First-principles data

| Compound | Case | Theory | Remark | Result |
|---|---|---|---|---|
| gas-phase dissociative electron attachment e⁻ + Sc(OH)(OEt)2 → Sc(OH)(OEt)⁻ + OEt | - | r²SCAN-D4//ωB97X-D3(BJ) | not checked against measurements; a structure keeps a stray imaginary mode | thermochemical threshold energy at 0 K 4.20 eV |
| amorphous ternary oxide containing gallium and zinc in a mole ratio of 1 to 5 | Zn atom (bonded to 4 O; 3.83 Å from the defect) at an O vacancy with one H 2.3 Å away (charge -1; as H on metal; the missing O was bonded to 1 Ga and 3 Zn; the metals nearest to the vacant site are Zn at 1.3 Å, Ga at 1.5 Å, Zn at 2.0 Å, Zn at 2.4 Å and Zn at 3.5 Å) | r2SCAN | such values missed their lab check; a learned potential made the glass; metals trap two of the electrons, and in HSE06 such forms are almost never as stable as charge +1 | quadrupole coupling C_Q of ⁶⁷Zn 26.1 MHz; field-gradient asymmetry η 0.29 |